Simulation summary

Calculations on C$_3$N$_6$ScY in #8 with mBJ yield a calculated minimum direct band gap of 3.204 eV.